Simulation summary

According to PBEsol, sodium scandium bismuth sulfide (Na2ScBiS4) (space group P2/m) (remark: doubtful) has a harmonic average of the effective mass of holes over crystal directions of 0.752 mₑ.

At the AM05 level, vanadium platinum oxide (VPtO4) (space group I4_1md) (remark: not the ground state) shows a largest local spin magnetic moment μ_spin of 0.871 μ_B.

According to r²SCAN, RbPbH2 (space group C2) has a theoretical E_g of 1.77 eV.

At the PET-OMat-S (machine-learned potential) level, BaSr7Sn16 (space group Pm) shows a Hill shear modulus of 8.86 GPa, an E_Hill of 23.51 GPa, a ν_H of 0.326, a longitudinal acoustic velocity (polycrystalline average) of 2.530 km/s, a polycrystalline shear wave velocity of 1.285 km/s and a Debye temperature from elastic constants of 132.1 K.